DFT results

formula; space group; theory; remark; result
P4/mmm NbRu(110) on Cmcm TiSi2(010); -; r²SCAN+rVV10; -; "separation work 4.92 J m-2; closest atomic contact across the interface 2.38 Å; contact potential -0.779 eV"
HfO2 (001) (Pbca)/Rb2TeCl6 (100) heterostructure, lattice match 2; -; r²SCAN+rVV10 with HSE06 band edges; -; "valence-band edge of HfO2 above that of Rb2TeCl6 -0.110 eV; conduction-band edge of HfO2 above that of Rb2TeCl6 2.82 eV"
4H SiC (11-20)/monoclinic BiVO4 (010) heterostructure; -; r²SCAN+rVV10 with HSE06 band edges; -; "valence-band edge of SiC above that of BiVO4 1.32 eV; conduction-band edge of SiC above that of BiVO4 1.32 eV"
NdSF (001)/WSe2 (0001) heterostructure; -; r²SCAN+rVV10 with HSE06 band edges; 4f levels left out; "valence-band edge of NdSF above that of WSe2 -1.74 eV; conduction-band edge of NdSF above that of WSe2 -1.10 eV"
Mo3Si (100)/MgCN2 (01-12) interface; -; r²SCAN+rVV10 with HSE06 band edges; this method failed a lab check: a barrier's change between two metals on one substrate; "n-type Schottky barrier 1.87 eV; p-type Schottky barrier 3.15 eV"
Si0.09375Ge0.90625/Hg0.3125Zn0.6875S0.375Se0.625 heterostructure on a (110) Ge substrate; -; HSE06+SOC; this method failed a lab check: barrier for electrons; conduction-band edge of Hg0.3125Zn0.6875S0.375Se0.625 above that of Si0.09375Ge0.90625 -0.476 eV
Pt (110) on Ni3B (010), lattice match 3; -; r²SCAN+rVV10; -; "separation work 4.44 J m-2; closest atomic contact across the interface 2.29 Å; contact potential 0.506 eV"
Mn4FeCo3(014); #71; r2SCAN; -; electron work function 3.8 eV
Pb (110) on BiTaO4 (010); -; r²SCAN+rVV10; this method failed a lab check: work of separation; separation work 0.554 J m-2
MgSiN2 (010)/Rb2PtS2 (001) heterostructure; -; r²SCAN+rVV10 with HSE06 band edges; -; "valence-band edge of MgSiN2 above that of Rb2PtS2 -1.78 eV; conduction-band edge of MgSiN2 above that of Rb2PtS2 1.40 eV"
Fm-3m ZrO2(111) on Fm-3m CaSe(100); -; r²SCAN+rVV10 with HSE06 band edges; -; "valence-band edge of ZrO2 above that of CaSe -2.84 eV; conduction-band edge of ZrO2 above that of CaSe -0.694 eV"
Fe5Ni; #65; r2SCAN; -; "density 8.05 g/cm3; energy above the lowest-energy combination of other phases 8 meV atom⁻¹; E_coh per atom 4.71 eV/atom; DOS at the Fermi level 0.52 per eV per atom"
Y3Ti on amorphous HfO2; -; r²SCAN with HSE06 band edges; "a learned potential made the glass; doubtful"; p-type Schottky barrier 4.53 eV
NiAs (10-10) on ZrN (100); -; r²SCAN+rVV10; -; "separation work 1.72 J m-2; closest atomic contact across the interface 2.69 Å; contact potential 2.89 eV"
MgPSe3 (0001) on hexagonal MoTe2 (0001); -; r²SCAN+rVV10; -; "separation work 0.305 J m-2; closest atomic contact across the interface 3.97 Å; interfacial dipole shift -0.128 eV"
CuAl (001)/KMnF3 (100) interface; -; r²SCAN+rVV10 with HSE06 band edges; this method failed a lab check: a barrier's change between two metals on one substrate; "n-type Schottky barrier 1.78 eV; p-type Schottky barrier 3.29 eV"
tetragonal BaTiO3 (100) on rhombohedral MoS2 (0001); -; r²SCAN+rVV10; -; "separation work 0.511 J m-2; closest atomic contact across the interface 2.86 Å"
In0.75Ga0.25As/In0.5Al0.375Ga0.125As on InP(110); -; HSE06+SOC; -; "conduction-band edge of In0.5Al0.375Ga0.125As above that of In0.75Ga0.25As 0.418 eV; valence-band edge of In0.75Ga0.25As above that of In0.5Al0.375Ga0.125As 0.292 eV; calculated Eg(In0.75Ga0.25As) 0.473 eV; calculated Eg(In0.5Al0.375Ga0.125As) 1.18 eV"
monoclinic Al2O3 (100)/CoAsS (010) heterostructure; -; r²SCAN+rVV10 with HSE06 band edges; -; "valence-band edge of Al2O3 above that of CoAsS -1.66 eV; conduction-band edge of Al2O3 above that of CoAsS 3.20 eV"
rhombohedral InSe (0001) on SrAl4O7 (100); -; r²SCAN+rVV10; -; "separation work 0.297 J m-2; closest atomic contact across the interface 2.94 Å; interfacial dipole shift 0.231 eV"
Ta2Se3 (10-1) on tetragonal HfO2 (100); -; r²SCAN+rVV10; -; "closest atomic contact across the interface 2.16 Å; interfacial dipole shift 1.73 eV"
Fm-3m NaBr(100) on R-3m RbDyS2(0001); -; r²SCAN+rVV10; -; "separation work 0.129 J m-2; closest atomic contact across the interface 3.40 Å; interfacial dipole shift 0.346 eV"
R32 Ni3S2(10-11) on I4/mmm Hf3Te2(001); -; r²SCAN+rVV10; -; "separation work 0.484 J m-2; closest atomic contact across the interface 2.94 Å; contact potential 0.589 eV"
AlTi4N3 (0001) on InSe (0001) (P63/mmc); -; r²SCAN+rVV10; this method failed a lab check: work of separation; separation work 2.25 J m-2